Calculated properties

Substitutional Al on the Si site adjacent to substitutional Al on the Si site (Al_Si–Al_Si) in sinoite (Si2N2O) (charge 0, spin 1, about C1 symmetry, nucleus: N with 2 Si at 1.76 to 1.77 Å and 1 Al at 1.89 Å, 2.91 Å from the atom with the most spin) was studied in HSE06, where its nitrogen-14 hyperfine interaction tensor eigenvalue closest to zero equals -6.03 MHz, its nitrogen-14 hyperfine interaction tensor eigenvalue with the middle absolute value equals -6.24 MHz, its largest-magnitude principal component of the nitrogen-14 hyperfine interaction equals 46.2 MHz and its core contribution to A_iso(¹⁴N) equals -17.2 MHz.
Within HSE06, substitutional Mn on the Ga site adjacent to interstitial N (Mn_Ga–N_i) in GaN (charge 0, spin 5/2, about C1 symmetry, nucleus: N with 1 N at 1.30 Å, 1 Ga at 1.85 Å and 1 Mn at 1.89 Å, part of the defect, 1.89 Å from the atom with the most spin) (remark: a state with opposed spins is lower; not HSE06's ground state) is found to have a nitrogen-14 hyperfine interaction tensor eigenvalue closest to zero of -1.67 MHz, a nitrogen-14 hyperfine interaction tensor eigenvalue with the middle absolute value of -5.10 MHz, a largest-magnitude principal component of the nitrogen-14 hyperfine interaction of 18.3 MHz and a core contribution to A_iso(¹⁴N) of -5.30 MHz.
Within HSE06, substitutional Zr on the Al site adjacent to interstitial N (Zr_Al–N_i) in AlN (charge -1, spin 1/2, about C1 symmetry, nucleus: N with 3 Al at 1.76 to 2.00 Å and 1 Zr at 2.05 Å, part of the defect, 2.06 Å from the atom with the most spin) (remark: this charge is never the stable one) is found to have a nitrogen-14 hyperfine interaction tensor eigenvalue closest to zero of 14.3 MHz, a nitrogen-14 hyperfine interaction tensor eigenvalue with the middle absolute value of 14.6 MHz, a largest-magnitude principal component of the nitrogen-14 hyperfine interaction of 81.3 MHz and a core contribution to A_iso(¹⁴N) of -22.6 MHz.
Substitutional Mg on the B site adjacent to N on the B site (Mg_B–N_B) in hexagonal BN (at the measured lattice, charge 0, spin 1/2, about C1 symmetry, nucleus: N with 1 N at 1.31 Å, 1 B at 1.44 Å and 1 Mg at 1.94 Å, 1.31 Å from the atom with the most spin) was studied in HSE06, where its nitrogen-14 hyperfine interaction tensor eigenvalue closest to zero equals -4.35 MHz, its nitrogen-14 hyperfine interaction tensor eigenvalue with the middle absolute value equals -5.19 MHz, its largest-magnitude principal component of the nitrogen-14 hyperfine interaction equals 29.0 MHz and its core contribution to A_iso(¹⁴N) equals -10.0 MHz.